Task: estimate the DFT-r2SCAN result for β-Ga₂O₃ (C2/m) with substitutional Ta_Ga at a concentration of 1.6×10²¹ cm⁻³ (4.17% of Ga sites) (periodically repeated neutral dopants, site with 6 O neighbors and point symmetry m, r2SCAN lattice constants of the pristine host, no SOC) (remark: the same calculation in HSE06 missed its lab check).
Answer: electron optical effective mass along a from the rigid bands of the pristine host at equal carrier density 0.501 mₑ, m_opt,b of the pristine host under rigid-band electron doping to the same carrier concentration 0.479 mₑ and optical effective mass perpendicular to the ab plane of the undoped host in the rigid-band approximation at the same electron concentration 0.475 mₑ

Task: estimate the DFT-r2SCAN result for Ga-doped MgZnO₂ (Pmc2₁), 12.5% Ga_Mg, 2.6×10²¹ cm⁻³ (ordered alloy phase, periodic dopants in the neutral charge state, undoped r2SCAN lattice vectors, spin-orbit effects omitted) (remark: the same calculation in HSE06 missed its lab check).
Answer: electron optical effective mass along a from the rigid bands of the pristine host at equal carrier density 0.591 mₑ, m_opt,b of the pristine host under rigid-band electron doping to the same carrier concentration 0.612 mₑ and electron optical mass parallel to c for the rigid-band host at equal carrier concentration 0.599 mₑ